Calculated properties

| Compound | Space group | Case | Functional | Remark | Result |
|---|---|---|---|---|---|
| MgAu2Ga | P6_3/mmc | r2SCAN-relaxed structure | LAK | - | ρλ along the a axis at constant λ 11.5 ×10⁻¹⁶ Ω m²; ρ₀λ product along c (constant mean free path approximation) 25.9 ×10⁻¹⁶ Ω m²; resistivity scaling figure of merit ρλ (constant-λ approximation, from orientation-averaged σ) 14.2 ×10⁻¹⁶ Ω m² |
| a-InGaZnO4 at a low density of 5.24 g/cm³ | - | O atom (bonded to 2 Ga; 2.74 Å from the defect) at an O vacancy (charge +2; the missing O was bonded to 1 In, 1 Ga and 1 Zn; nearest metals In at 2.2 Å, Zn at 2.7 Å, Ga at 2.8 Å, Zn at 3.0 Å and Zn at 3.2 Å) | HSE06 on r²SCAN geometries | such values missed their lab check; a learned potential made the glass | oxygen-17 quadrupolar coupling C_Q 4.74 MHz |
| the reaction CoH(PF3)2* → CoH(PF3)* + PF3* on Co(0001) | - | - | optB88-vdW//rev-vdW-DF2 | this method puts whole depositions too far uphill; a ligand is bound by another atom than usual | energy of reaction with all species adsorbed separately -0.26 eV |
| a-In-Zn-O (cation ratio In:Zn = 1:2) | - | O atom (bonded to 3 In; to 3 In and 1 Zn without the defect; 2.38 Å from the defect) at interstitial H (charge -1; as a hydroxyl; nearest metals Zn at 2.5 Å, Zn at 2.5 Å, Zn at 2.6 Å, Zn at 2.6 Å and In at 2.7 Å) | r2SCAN meta-GGA | not checked against measurements; a learned potential made the glass; it may ionize in a larger cell; metals trap two of the electrons, and in HSE06 such forms are almost never as stable as charge +1; without the cell's charged background, about 0.2 eV higher per unit of positive charge; with the core hole its sign may differ | ΔEB(O 1s, initial state) with respect to the pristine-film O average -0.21 eV; initial-state chemical shift of the O 1s XPS binding energy from the same atom's defect-free value -0.31 eV |